DFT results

Formula & System & Method & Remark & Result \\
\hline
bare amorphous Al2O3 & Cl atom (in BCl2; bonded to B, and to Al of the surface) of reacted BCl3 (split into BCl2 (on Al and O) and Cl (on Al)), coverage 0.90 per nm² & HSE06 ΔSCF on r2SCAN+rVV10 geometries & not checked against measurements; one small patch, and a learned potential made the glass; other products may be lower & core-level Cl 2p3/2 binding-energy shift (relative to Cl bonded to B in gaseous BCl3) -1.05 eV \\
non-crystalline HfO₂ carrying 6.7 fluorine atoms per nm² of surface & Cl atom (bonded to 2 Hf of the surface) of reacted SiCl4 (split into Cl3Si (on O) and Cl (on Hf)), coverage 0.84 per nm² & r2SCAN ΔSCF on r2SCAN+rVV10 geometries & not checked against measurements; one small patch, and a learned potential made the glass; the surface is metastable, as it has a lower form; other products may be lower & core-level Cl 2p3/2 binding-energy shift (relative to Cl bonded to Si in gaseous SiCl4) -2.82 eV; initial-state part of the Cl 2p3/2 shift (relative to Cl bonded to Si in gaseous SiCl4) -1.40 eV; final-state (screening) part of the Cl 2p3/2 shift (relative to Cl bonded to Si in gaseous SiCl4) -1.42 eV \\
hydroxylated wurtzite ZnO(0001), with 5.6 bridging OH per nm² & Cl atom (bonded to Al, and to Zn of the surface; Cl-Al 2.38 Å, Cl-surface Zn 2.30 Å) of intact adsorbed AlCl3, coverage 0.92 per nm² & r2SCAN ΔSCF on r2SCAN+rVV10 geometries & not checked against measurements; the slab has an unscreened polarization field; partly dissociated, with a bond stretched by over 18%; at best metastable, as a reacted form is lower; a bond of the surface opens & core-level Cl 2p3/2 binding-energy shift (relative to Cl bonded to Al in gaseous AlCl3) -4.32 eV; initial-state part of the Cl 2p3/2 shift (relative to Cl bonded to Al in gaseous AlCl3) -2.67 eV; final-state (screening) part of the Cl 2p3/2 shift (relative to Cl bonded to Al in gaseous AlCl3) -1.65 eV \\